Simulation summary

Compound & Space group & Method & Remark & Theoretical energy band gap [eV] \\
\hline
BaTaF7 & Pa-3 & HSE06 & - & 8.11 \\
BaSO4 & Pnma, #62 & G0W0 with spin-orbit coupling & - & 9.61 \\
Mo3B2S9 & P-62m, #189 & HSE06 & - & 1.73 \\
Sr7ZnIr16O48 & Cm, #8 & r2SCAN & - & 0.12 \\
CuIn15WSi7O40 & Pm, #6 & r2SCANh & - & 1.31 \\
Cu2MgTiO4 & Pmn21, #31 & HSE06 & - & 2.48 \\
InSbO2F4 & P2/c, #13 & r2SCAN+rVV10 & - & 2.20 \\
TlSc5O8 & C2/m, #12 & r2SCAN & - & 2.58 \\
Be3GaAlSi6O18 & P-31c, #163 & HSE06 & - & 6.97 \\
Nb6PbTe & Cmcm, #63 & r2SCAN & - & 0.00 \\
TiNbGe4 & F222 & r2SCAN+rVV10 & - & 0.00 \\
La6PtI10 & P-1, #2 & r2SCAN+rVV10 & - & 0.20 \\
BiSc(BO3)2 & R-3, #148 & r2SCANh & - & 4.99 \\
Th2TaVN6 & P21/c, #14 & HSE06 & - & 0.51 \\
NaOH·H2O & Pbca, #61 & HSE06 & - & 6.01 \\
(NH4)3CsSn4F12 & P1, #1 & DD-RSH-CAM with spin-orbit coupling & - & 6.20 \\
ordered In0.75Al0.25N & Pmn21, #31 & DD-RSH-CAM with spin-orbit coupling & - & 1.83 \\
cubic pyrochlore Tb2Ge2O7 & - & r2SCAN+rVV10 & 4f levels left out & 4.05 \\
Ti3VPt4Si4 & P-43m, #215 & r2SCAN & - & 0.00 \\
Li3Cu3Zn2Al6SeS13 & P1 & HSE06 & - & 3.28 \\
Ti4GaGe3Sb3Te & P-4m2 & PBEsol & - & 0.00 \\
La2Ga2Sb & R-3m, #166 & r2SCAN & - & 0.00 \\
Cd2AlSbO6 & P21/c & r2SCAN & - & 2.38 \\
FeCo2Ni & P4/mmm & r2SCAN & - & 0.00 \\